Computed values

r2SCAN gives monoclinic Hf12Sn3TaO32 [C2] a mass density of 9.01 g/cm3, a decomposition energy (negative if stable) of 64 meV/atom and a cohesive energy (E_coh) of 7.19 eV atom⁻¹.
PBEsol predicts that hexagonal Ni2HfSb [P63/mmc] has a mass density of 11.32 g/cm3, a decomposition energy (negative if stable) of 11 meV/atom and an electronic density of states at the Fermi level N(EF) of 0.69 per eV per atom.
r2SCAN predicts that LuBiO4 [P2/c] has a mass density of 9.82 g/cm3, a decomposition energy (negative if stable) of -19 meV/atom and a cohesive energy (E_coh) of 5.18 eV atom⁻¹.
r2SCAN gives hexagonal Sc4GeTe3 [P63/mmc] a mass density of 5.37 g/cm3, a decomposition energy (negative if stable) of 1 meV/atom, a cohesive energy (E_coh) of 4.63 eV atom⁻¹ and an electronic density of states at the Fermi level N(EF) of 0.42 per eV per atom.
r2SCAN gives AgIrS2 [P21/m] a mass density of 7.71 g/cm3, a decomposition energy (negative if stable) of -4 meV/atom and a cohesive energy (E_coh) of 4.36 eV atom⁻¹.
r2SCAN gives L21 CuAuZn2 a mass density of 11.48 g/cm3, a decomposition energy (negative if stable) of 15 meV/atom, a cohesive energy (E_coh) of 2.70 eV atom⁻¹ and an electronic density of states at the Fermi level N(EF) of 0.23 per eV per atom.
r2SCAN predicts that orthorhombic CrTi15N8 [Imm2] has a mass density of 5.02 g/cm3, a decomposition energy (negative if stable) of 56 meV/atom, a cohesive energy (E_coh) of 6.06 eV atom⁻¹ and an electronic density of states at the Fermi level N(EF) of 0.46 per eV per atom.
r²SCAN+U predicts that monoclinic Rb2Zn2Mo3O12 [P21/c] has a mass density of 4.05 g/cm3 and a decomposition energy (negative if stable) of -13 meV/atom.
r²SCAN+rVV10 gives monoclinic KLuGe2O6 [C2/c] a mass density of 5.48 g/cm3, a decomposition energy (negative if stable) of 5 meV/atom and a cohesive energy (E_coh) of 5.56 eV atom⁻¹.
r2SCAN predicts that tetragonal ScMgAl2 [P4/mmm] has a mass density of 2.75 g/cm3, a decomposition energy (negative if stable) of 38 meV/atom, a cohesive energy (E_coh) of 3.59 eV atom⁻¹ and an electronic density of states at the Fermi level N(EF) of 0.30 per eV per atom.
r2SCAN gives orthorhombic Ti6MnRu5 [Immm] a mass density of 8.27 g/cm3, a decomposition energy (negative if stable) of -5 meV/atom, a cohesive energy (E_coh) of 5.96 eV atom⁻¹ and an electronic density of states at the Fermi level N(EF) of 0.24 per eV per atom.
r2SCAN predicts that trigonal Y8Cl [P-3m1] (non-spin-polarized) has a mass density of 4.37 g/cm3, a cohesive energy (E_coh) of 4.14 eV atom⁻¹ and an electronic density of states at the Fermi level N(EF) of 1.129 per eV per atom.
r²SCAN+rVV10 predicts that rhombohedral TlAsTe2 [R3m] has a mass density of 7.30 g/cm3, a decomposition energy (negative if stable) of 23 meV/atom and a cohesive energy (E_coh) of 2.72 eV atom⁻¹.
r²SCAN+D4 gives AuI [P42/ncm] a mass density of 8.19 g/cm3 and a decomposition energy (negative if stable) of -10 meV/atom. Experiment gives it a density of 8.25 g/cm³ (293 K, pycnometry).
r²SCAN+rVV10 predicts that tetragonal AgMg2InTe4 [I-42m] has a mass density of 4.83 g/cm3, a decomposition energy (negative if stable) of 9 meV/atom and a cohesive energy (E_coh) of 3.09 eV atom⁻¹.
r²SCAN+U predicts that tetragonal Sr16MnCr7Sb8O48 [I4/m] has a mass density of 6.03 g/cm3 and a decomposition energy (negative if stable) of 2 meV/atom.